Calculated properties

With r2SCAN+rVV10, we obtain for YBiI6 (space group #5) a NN Y–I separation of 3.03 Å and a NN Bi–I separation of 3.08 Å.

With r2SCAN+rVV10, we obtain for RbLiZnPo2 (space group #119) a volume per atom of 31.2 Å3/atom.